| Crystal | Case | Method | Remark | Largest recoil energy imparted to any one chlorine atom of the target [eV] |
|---|---|---|---|---|
| chlorinated monoclinic HfO2(-111), with 2.3 terminal Cl and 6.9 bridging Cl per nm² | one impact of a neutral 25 eV Ar atom, incident along the normal, on a line that passes 0.48 Å from Cl 1.1 Å above the top and 1.72 Å from Hf 0.6 Å below the top, slab at 0 K | r2SCAN molecular dynamics | one trajectory, not a mean | 15.49 |